| Compound | Space group | System | Theory | Remark | Result |
|---|---|---|---|---|---|
| Al5PNAsSb2 | Cm, no. 8 | - | r²SCAN | - | atomic volume 21.4 Å³ per atom |
| (100)-oriented MgSc2Sn2 surface | P4/mbm, no. 127 | 7.4 Å thick layer | PBEsol | - | work function 3.54 eV |
| LiYS2 | I4_1/amd, no. 141 | - | PBEsol | - | Hill shear modulus 38.61 GPa; isotropic Young's modulus in the Voigt–Reuss–Hill (VRH) scheme 95.20 GPa; second-order elastic constant C11 166.3 GPa; second-order elastic constant C12 31.28 GPa; second-order elastic constant C13 25.72 GPa; second-order elastic constant C33 75.08 GPa |
| Al3As2Sb | Pm, no. 6 | Be_{Al} center (site 4 of 6), 1 out of 12 | HSE06 | - | calculated largest gap near E_F 1.210 eV; calculated energy gap between occupied and unoccupied states 0.000 eV |
| KLi2SbSe4 | I-42m, no. 121 | - | mBEEF | - | calculated electronic band gap 2.01 eV |
| ordered Mo0.25W0.75Rh2 | Cm, no. 8 | - | BEEF-vdW | - | calculated electronic band gap 0.00 eV |
| (110)-oriented K3CrH6 surface | Fm-3m, no. 225 | 5.9 Å thick layer | r2SCAN+rVV10 | doubtful: it includes the strain energy of another functional's geometry | surface formation energy 0.41 J/m2 |
| CsHSe | P-1, no. 2 | V_{Cs}^0 center, 36-atom supercell, elemental reference states | PBEsol | - | energy of formation 3.45 eV |
| (100)-oriented Ti2Al3 surface | I4/mmm, no. 139 | 8.3 Å thick layer | HSE06 | - | mean density of states in a window of roughly ±0.2 eV centred on E_F 0.493 states/eV per atom |
| (11-20)-oriented BaBePH surface | P3m1, no. 156 | 13.9 Å thick layer | HSE06 | - | EA 1.91 eV |
| In2CuAu3Sn3 | P3m1, no. 156 | V_{In}^0 center (4-fold site), calculated in a cell of 36 atoms | vdW-DF-cx | - | mean density of states in a window of roughly ±0.4 eV centred on E_F 0.368 states/eV per atom |
| NaLa2RuO6 | P2_1/c, no. 14 | Rh_{Ru} center, 1 out of 4 | optB88-vdW | not the ground state; doubtful: it includes the strain energy of another functional's geometry | substitutional energy 1.51 eV |
| (110)-oriented Y2NiIn surface | P4/mmm, no. 123 | 7.2 Å thick layer | LDA | - | work function 3.63 eV |
| (001)-oriented Ba4Ga surface | I4/m, no. 87 | 12.5 Å thick layer | WC | - | work function 2.43 eV |
| Ag2Bi2O2SSe | P4mm, no. 99 | P_{S} center, 1 out of 4 | HSE06+D3(BJ) | - | calculated largest gap near E_F 0.725 eV; calculated energy gap between occupied and unoccupied states 0.000 eV; largest atomic spin magnetic moment 0.369 Bohr magnetons |
| TaTe5 | Cmcm, no. 63 | V_{Te}^0 center (6-fold site), Ta-rich case, periodic cell with 36 atoms | rVV10 | doubtful | energy of formation 0.22 eV |
| Mn6CoPt | P4/mmm, no. 123 | Ni_{Co} center, 1 out of 4 | PBEsol | doubtful | substitutional energy 0.03 eV |
| W3VS7Te | P3m1, no. 156 | Vac_{W}^0 center (site 3 of 3), 36-atom supercell, elemental reference states | PET-OMat-S (machine-learned potential) | doubtful: it includes the strain energy of another functional's geometry | energy of formation 5.70 eV |
| Y2AgZn3Ga4 | P-4m2, no. 115 | Cd_{Zn} center (4-fold site), 1 out of 12 | r²SCAN | - | substitutional energy 0.28 eV |
| (110)-oriented Sc5Co4Sn surface | P4/mmm, no. 123 | 8.7 Å thick layer | PBEsol | - | mean density of states in a window of roughly ±0.2 eV centred on E_F 0.946 states/eV per atom; spin polarisation near the Fermi level -4.96 % |
| BaFeTeO6 | P312, no. 149 | - | r2SCAN+rVV10 | doubtful: it includes the strain energy of another functional's geometry | E_form -1.83 eV/atom |
| Ni8P | I4/mmm | Co substituting for Ni (next to 11 Ni and 1 P), 1 in 24 | PBEsol | - | mean density of states in a window of roughly ±0.4 eV centred on E_F 1.311 states/eV per atom; spin polarisation near the Fermi level -31.29 %; cell spin magnetic moment 8.601 Bohr magnetons; largest atomic spin magnetic moment 1.524 Bohr magnetons |
| Na3SmBr6 | R-3 | (11-20) surface, 3.7 Å film | r²SCAN | - | largest atomic spin magnetic moment 5.190 Bohr magnetons |
| OsAl2B2 | P4/mbm, no. 127 | - | PET-OMat-S (machine-learned potential) | - | E_form -0.21 eV/atom |